crystal & symmetry & theory & result \\
\hline
CrRhAs & P-62m & r²SCAN & mean Bader charge (Cr) 0.98 e; mean Bader charge (Rh) -0.46 e; mean Bader charge (As) -0.52 e \\
Ag$_2$CoV$_2$S$_6$ & C2/m & r²SCAN & nearest neighbours (Co–S) 2.26 Å; nearest neighbours (V–S) 2.29 Å; nearest neighbours (Ag–S) 2.35 Å \\
La$_3$NiSn$_7$ & Amm2 & r²SCAN & volume 26.8 Å³/atom \\
CdAl$_2$Te$_2$Se$_2$ & P1 & r²SCAN+rVV10 & hole mass (at 19° from [1−11]) 0.46 m_e; hole mass (at 16° from a) 2.3 m_e; hole mass (at 20° from [011]) 2.7 m_e \\
Y3Ge4 & Cmcm & r²SCAN & elastic constant (C44) 50.7 GPa; elastic constant (C55) 66.2 GPa; elastic constant (C66) 57.2 GPa \\
Li$_3$Ge$_3$P$_7$ & P2$_1$/m & r²SCAN & computed least direct gap 1.01 eV \\
C10H10BCl3CuF4N2S2 & P-1 & r²SCAN+rVV10 & mean Bader charge (N) -1.36 e; mean Bader charge (H) 0.22 e; mean Bader charge (Cu) 0.99 e; mean Bader charge (B) 2.52 e; mean Bader charge (C) 0.19 e; mean Bader charge (S) 0.18 e \\
brannerite UTi$_2$O$_6$ & - & r²SCAN+U & electron density of states mass 4.4 m_e; effective density of conduction states at 300 K 2.3e+20 per cm³; distance to the next conduction band of its spin 0.01 eV; distance to the conduction bottom of the other spin 0.04 eV; hole mass 12 m_e; hole density of states mass 7.9 m_e \\
Mg$_{30}$NiVO$_{32}$ & P4/mmm & r²SCAN+U & mean Bader charge (Mg) 1.74 e; mean Bader charge (Ni) 1.26 e; mean Bader charge (V) 1.44 e; mean Bader charge (O) -1.72 e \\
Ti3ZnAl2 & Cmmm & r²SCAN & bulk modulus 114 GPa \\
BaCaMgGa & F-43m & r²SCAN & interband ε2 (3 eV) 5.1; interband ε2 (5 eV) 2.6 \\
K3Bi2CrSe6 & C2/m & r²SCAN+rVV10 & energy above hull 35 meV/atom; cohesive energy 3.28 eV/atom; density 5.29 g/cm³; formation energy with spin-orbit coupling -0.911 eV/atom \\